Calculated properties

- HfNbF6 in P4/mmm, P4/mmm ordering, 67% unlike pairs: OFR2 D(E) averaged from about 0.4 eV below to about 0.4 eV above E_F 0.683 states/eV per atom, energy relative to the Fm-3m ordering -2.935 meV per atom
- MnFe2SiGe in Pmm2: HSE06 D(E) averaged from about 0.4 eV below to about 0.4 eV above E_F 0.350 states/eV per atom, spin polarization near E_F -27.34 %, largest on-site spin moment 3.881 Bohr magnetons